Computed values

Calculations on ZnAl2Se4 (I-4) with HSEsol yield a magnetic moment per atom of 0.00 μB per atom.
Calculations on Ge(OH)2 (P-3m1) with r2SCAN+rVV10 yield a calculated density of 3.49 g/cc, a formation energy with respect to competing phases of 407 meV/atom and an E_coh of 3.69 eV per atom.